[HSE06] Ti4AuInC2 [P-6m2], (11-20) surface, 4.6 Å film: DOS within ~0.2 eV of EF = 0.467 states/eV per atom
[PBEsol] wolframite-type GaNbO4, (001) face, 9.9 Å thick film: EA = 4.4 eV
[r²SCAN] B1 Ir1 [P4/nmm], (100) face, 17.1 Å thick film: avg. NN distance rNN = 2.041 Å, film thickness (nucleus to nucleus) = 15.62 Å, minimum interatomic distance = 1.945 Å
[r²SCAN] C1 Hf3 N2 Zr1 [R3m]: calculated bandgap = 0.0 eV
[WC] Co4PdNi [P-6m2], (11-20) surface, 6.3 Å film: electron work function = 4.3 eV
[PBEsol+SOC] LiCuRuBr6 [R3] (remark: doubtful: it includes the strain energy of another functional's geometry): alloy formation enthalpy from the R-3 parent compounds Li2RuBr6 and Cu2RuBr6 = -14.60 meV/atom
[PBEsol] Al5 Ni1 Pd4 [P4/mmm], (110) face, 4.2 Å thick film: electron work function = 4.8 eV
[HISS] sigma-Ni2P2O7, (010) face, 9.8 Å thick film (remark: not the ground state): calculated bandgap = 5.7 eV
[r²SCAN] Mo5 V4 [C2/m], (110) face, 7.4 Å thick film: avg. NN distance rNN = 2.490 Å, film thickness (nucleus to nucleus) = 5.965 Å, minimum interatomic distance = 2.418 Å
[BEEF-vdW] Ruddlesden-Popper Ba2ZrO4 [I4/mmm]: calculated maximum bandgap in the neighbourhood of the Fermi energy = 3.174 eV, calculated energy gap between occupied and unoccupied states = 3.174 eV
[rev-vdW-DF2] Cd2 Ge2 Sr1 [I4/mmm], (100) face, 4.5 Å thick film: electron work function = 3.5 eV
[mBEEF] Ga2Al4AsSb5 [C2], neutral Sb vacancy (site 1 of 5), 36-atom cell, from the pure elements (remark: doubtful: it includes the strain energy of another functional's geometry): energy of formation = 3.7 eV